Calculated properties

With DFT-HSE06, we obtain for C on Si's site next to a vacancy of N in β-Si3N4 (P63/m) (on the N site with 3 Si neighbours at a mean 1.73 Å, net spin 0 μB at charge +3 and 1 μB at charge +2) (remark: one charge is never the lowest (negative U)) an E(3+/2+) - E$_{VBM}$ of 1.24 eV and an E$_{CBM}$ - E(3+/2+) of 4.53 eV. With rev-vdW-DF2, we obtain for one Ti atom adsorbed on θ-TaN(0001) with NH occupying every site of the next N layer (remark: it has partly or wholly broken a bond of the surface; an idealized termination) a shortest adatom–H bond length at the global-minimum site of 1.80 Å, a height above the topmost atom of the clean surface at the most stable adsorption site of 0.06 Å, a Bader charge at the lowest-energy site of 1.78 e and an abs(m$_{s}$) of the adatom from Hirshfeld partitioning, lowest-energy adsorption site of 0.00 μ_B. With DFT-r2SCAN, we obtain for B substituting for Mg next to Li substituting for Mg in magnesium oxide (charge 0, Cs symmetry, atom: the defect's B, with 3 O, 2 Mg and 1 Li as neighbours) a largest wavenumber from the one-atom partial Hessian (rest of the lattice frozen) of 1060 1/cm, a second-highest vibrational wavenumber from the single-atom partial Hessian (all other atoms frozen) of 951 1/cm and a single-atom vibrational frequency in the softest direction with all other atoms frozen of 638 1/cm. With DFT-HSE06, we obtain for vacant O site near the junction of GeO$_{2}$ with the (001) surface of Ge (4.1 Å from interface 1 on the amorphous GeO$_{2}$ side, bonded to 2 Ge atoms, E$_{F}$ at the valence-band top of Ge, relative to molecular O$_{2}$) (remark: one site in one model; not checked against measurements) a formation energy of the 0 charge state of 3.15 eV. With r2SCAN+rVV10//rev-vdW-DF2, we obtain for O transfer from adsorbed HCHO to the surface, leaving adsorbed CH$_{2}$, on Ir(111) already bearing 1.9 MeCp ligands per square nanometer (supercell area of 1.61 nm²) (remark: the same calculation in rev-vdW-DF2 missed its lab check on clean surfaces' barriers; an adsorbed state may be short-lived) an E$_{a}$ of the reverse step, with the products adsorbed apart as the reference of 1.27 eV. With r2SCAN+rVV10, we obtain for the band of the Si-H stretch of SiH2 bonded to N and O (the higher in wavenumber of 2 such; one mode per cell) at the reacting site before the step O-H* + O-SiH2(NEt2)* → (O)2SiH2* + HNEt2 (earlier: SiH2(NEt2)2 binds at O-H and loses NEt2 as HNEt2) on amorphous InGaZnO$_{4}$ surface model (OH coverage = 6.9 nm⁻²) (1.2 nm² surface cell) (remark: not checked against measurements; one small patch, and a learned potential made the glass) a per-cell infrared absorption intensity for light polarized normal to the surface of 0.9 km/mol. Calculations on a recoiling Al atom in AlF3 (α-AlF3 structure, bonded to 6 F, 176-atom cell at 0 K, kicked along [0.3 0.7 -1 0.59], 9° from pointing at a bonded neighbour, on a line that passes 0.3 Å from the F atom 1.8 Å ahead, one trajectory after a recoil of 67.5 eV) with r2SCAN molecular dynamics yield an E$_{kin}$ of the PKA at 3.59 fs of 47.17 eV, an E$_{kin}$ of the PKA at 5.23 fs of 18.85 eV, an E$_{kin}$ of the PKA at 7.05 fs of 8.09 eV, an E$_{kin}$ of the PKA at 10.76 fs of 6.12 eV, an E$_{kin}$ of the PKA at 15.86 fs of 5.18 eV and an E$_{kin}$ of the PKA at 24.25 fs of 4.13 eV. Calculations on the reaction Co(cyclo[CCHCHCHCH])(Cp)* → Co(Cp)* + cyclo[CCHCHCHCH]* on Co/Si-terminated CoSi(100) with harmonic transition-state theory on r2SCAN+rVV10//rev-vdW-DF2 (remark: the same calculation in rev-vdW-DF2 missed its lab check on barriers; an adsorbate's ring lies on the surface, and has nearly left its metal; the energy of spin polarization is rev-vdW-DF2's; the slab's lower magnetic state isn't used) yield a lg(k$_{fwd}$/s⁻¹) at 200 °C of 2.9, a lg(k$_{fwd}$/s⁻¹) at 300 °C of 4.7 and a lg(k$_{fwd}$/s⁻¹) at 400 °C of 6.0. Calculations on the band of the Si-O stretch of OH bonded to Al and Si (one mode per cell) at the reacting site after the step O-SiMe3* + AlMe3 → O-AlMe2* + SiMe4 (earlier: SiMe3(NMe2) binds at O-H and loses NMe2 as HNMe2) on hydroxylated α-cristobalite SiO$_{2}$(101) (single silanols, 4.9 OH/nm²) (1.6 nm² surface cell) with r2SCAN+rVV10 (remark: such values missed their lab check in r2SCAN+rVV10; the product may have lower forms; less sure, as it couples to atoms that were held) yield a wave number (harmonic) of 829 1/cm and a harmonic frequency ω of the deuterated analog (D for H) of 806 1/cm. With DFT-r2SCAN, we obtain for interstitial O in ZrC (Fm-3m) (most stable site, O takes a site of C and pushes that atom out, O next to 6 Zr and 1 C, host C displaced off the lattice sites) (remark: rough, from a coarse k-mesh) a relaxation volume of 9.6 Å3. With HSE06-D3(BJ)//r2SCAN+rVV10, we obtain for the etch step Cl2(g) → Cl (on a further Si) + Cl (on a further Si), with the surface's Si-Si and Si-Si parted, and Si-H formed (the first reaction of Cl2 near the Si-Si back bond of (*Si)SiCl3; once the site has reacted with 2 HCl) on Si(111) whose top-layer Si atoms each carry one H (1.15 nm² supercell) (remark: not checked against measurements) an E$_{ads}$ before reaction (negative = bound) of -0.29 eV and a ΔE from the separated reactants to the product of -0.81 eV. With rev-vdW-DF2, we obtain for adsorbed cyclo[CH$_{2}$CH$_{2}$CH$_{2}$CHCHCH] on TiSi$_{2}$(131) in the C54 structure with Si/Ti termination (lattice axes ordered a < b < c) a nearest-neighbour C_ads–Ti_surf distance of 2.56 Å, a nearest-neighbour C_ads–Si_surf distance of 2.00 Å and a largest C-C bond length inside the adsorbate of 1.54 Å. Calculations on interstitial H near the interface of HfO2 on Ga-terminated GaAs(001) (2.5 Å into the GaAs from interface 2, the lower cation-terminated (001) face of GaAs against HfO2, bonded to 1 As at charge +1, bonded to 1 Ga at charge -1) with DFT-HSE06 (remark: one site in one model; a metastable level; its depth differs with its charge; this method missed its lab check) yield a 0/-1 trap level above the GaAs valence band edge of 0.70 eV, a trap depth below the GaAs conduction band edge, 0/-1 transition of 0.55 eV, an E(0/-1) − E$_{V}$, with E$_{V}$ of amorphous HfO$_{2}$ of 2.91 eV and a (0/-1) charge transition level below the CBM of amorphous HfO$_{2}$ of 2.64 eV. With DFT-HSE06, we obtain for Hf substituting for Al next to a H interstitial defect in alpha-alumina (charge -1, spin 1/2, about C1 symmetry, nucleus: O with 4 Al at 1.84 to 1.98 Å, 3.2 Å from the atom with the most spin) a ¹⁷O A$_{iso}$ of -25.0 MHz, a uniaxial hyperfine constant b of the oxygen-17 nucleus (A∥ = a + 2b) of -1.98 MHz, an oxygen-17 quadrupole coupling constant (QCC) of 2.44 MHz, an electric field gradient asymmetry parameter of 0.36, a Voronoi spin population of the atom of 0.033 electrons and a PAW-sphere s spin population of the atom of 0.003 electrons. With LAK on r2SCAN geometries, we obtain for CdS:In (wurtzite, P6₃mc) with In replacing 2.78% of the Cd atoms (5.5×10²⁰ cm⁻³) (neutral dopant repeated periodically, cell clamped at the dopant-free r2SCAN+rVV10 lattice, SO coupling ignored) (remark: not checked against measurements) a ΔE$_{V}$ on doping (host-core aligned) of -0.030 eV, a remaining spectral weight at the top of the valence band of 96 %, an indium character of the valence band edge of 0.1 %, a doping-induced conduction band edge shift (aligned at the host cores) of -0.095 eV, a spectral weight retained by the conduction band edge of 97 % and an In contribution to the conduction band minimum of 5.8 %. Calculations on the initially bare (100) surface of ZrN after replacing 4.8 N per nm² with 2 O each (0.84 nm² supercell) with r2SCAN+rVV10 (remark: a rebuilt layer, which a real surface needn't reach) yield a mean Bader charge of added O bonded to 2 Zr of -1.25 e and a mean length of the O-Zr bonds formed by added O with Zr coordination number 2 of 1.988 Å. With HSE06 on r2SCAN geometries, we obtain for an In atom (bonded to 5 O; 3.63 Å from the defect) at an O vacancy holding one H (charge +1; as H on metal; the missing O was bonded to 2 In and 1 Ga; nearest metals Ga at 1.9 Å, In at 2.1 Å, In at 2.2 Å, In at 3.4 Å and In at 3.6 Å) in amorphous In-Ga oxide (In:Ga = 2:1) (remark: such values missed their lab check, which had only other elements; a learned potential made the glass) a quadrupole coupling constant C_Q of ¹¹⁵In of 324 MHz. Calculations on an O atom (bonded to 1 In, 1 Ga and 1 Zn; to 1 In, 2 Ga and 1 Zn without the defect; 2.98 Å from the defect) at an O vacancy with one H 2.6 Å away (charge -1; as H on metal; the missing O was bonded to 1 In and 2 Ga; the metals nearest to the vacant site are Ga at 1.4 Å, In at 1.9 Å, Ga at 2.1 Å, Zn at 3.1 Å and Ga at 3.4 Å) in amorphous mixed oxide of indium, gallium and zinc in the atomic proportions 1:4:1 with LAK on r2SCAN geometries (remark: such values missed their lab check; a learned potential made the glass; metals trap two of the electrons, and in HSE06 such forms are almost never as stable as charge +1; the sign means little, as η is near 1) yield a ¹⁷O quadrupole coupling constant (C_Q) of -4.52 MHz. With HSE06-D3(BJ)//r2SCAN+rVV10, we obtain for the reaction Si2H6(g) → SiH3* + SiH3* (dissociative adsorption; SiH3 goes to the N rest atom and SiH3 to the Al adatom) at an adatom and the nearest rest atom (bare Al and bare N) on clean Al-adatom AlN(000-1)-(2×2) surface (1.00 nm² supercell) (remark: not checked against measurements) a ΔE$_{rxn}$ from the separated reactants to the product of -3.62 eV. Calculations on the etch step (*C)3Si• + SF6(g) → (*C)3SiF + SF5(g) (the dangling bond taking F from SF6) on SiC (4H polytype, (0001) surface, each top Si singly H-terminated) (cell area 0.98 nm²) with r2SCAN+rVV10 (remark: on the hexagonally stacked one of this polytype's two terraces) yield a position of the slab's highest filled level prior to reaction, with the vacuum level set to zero of -5.37 eV, a pre-reaction lowest unoccupied energy level of the slab with respect to vacuum of -3.63 eV and an outward dipole moment of the cell at the TS relative to the unreacted surface of -0.20 e Å. With transition-state theory on HSE06-D3(BJ)//r2SCAN+rVV10, we obtain for the etch step (*Si)GeCl3 + Cl(g) → *Si• + GeCl4(g) (Cl• breaking the last Ge-Si back bond, from the Ge side; once the site has reacted with 2 Cl2) on Si$_{0.5}$Ge$_{0.5}$(100)(2×1) with one Cl per dimer atom (site with one Ge atom initially bonded to three Cl (2.17, 2.17, 2.17 Å) and one Si (2.52 Å), 1.22 nm² surface cell) (remark: this method missed its lab check on barriers; includes the strain of a crowded layer; one random arrangement of the alloy; semilocal DFT tends to lower or remove radicals' barriers; without the halogen atom's spin-orbit coupling) a log10 of the reaction rate per free site (s⁻¹) from the gas at 1 Torr and 25 °C of 1.0, a log10 of the reaction rate per free site (s⁻¹) from the gas at 1 Torr and 250 °C of 2.4 and a log10 of the reaction rate per free site (s⁻¹) from the gas at 1 Torr and 600 °C of 3.2. Calculations on Sn substituting for Hf next to a H interstitial defect in monoclinic hafnium oxide (spin magnetic moments of 1 and 0 μB in charge states 0 and -1, respectively, metastable in charge state -1) with DFT-HSE06 (remark: one charge is never the lowest (negative U); such energies were too low in their lab check) yield a vertical PL energy, conduction band electron captured by the defect at q = 0 of 0.54 eV and a vertical photoionization energy for electron emission from charge state -1 of 2.88 eV. With DLPNO-CCSD(T)/CBS//B3LYP-D4 plus ωB97M-V/SMD solvation, we obtain for Hf-N scission by HCl at an oxidized Hf nitride surface (aqueous, cluster model HfF$_{3}$-NH$_{2}$) (with 3 extra waters treated explicitly, 1 mol L⁻¹ preassembled etchant, metal first coordinates the incoming group) (remark: this method missed its lab check; the metal has fewer neighbors than in many solids, so may react far more easily than its film; the metal may hold too few waters; ωB97M-V's barriers on metals are below measured ones) an effective activation Gibbs energy at 25 °C (maximum rise above the lowest preceding minimum, reactants included) of 44.9 kJ/mol and a base-10 logarithm of the per-bond Eyring rate in s⁻¹ at 25 °C and a pre-associated etchant concentration of 1 mol L⁻¹ of 4.9. Calculations on the Si_Ru-N_i pair in ruthenium (P6$_{3}$/mmc, no. 194) (supercell, N$_{sites}$ = 96) with DFT-r2SCAN (remark: not checked against measurements; the interaction reaches far, so further shells and periodic images may matter) yield a binding energy E$_{b}$ in the most energetically favorable arrangement identified (positive values indicate attraction) of 0.495 eV.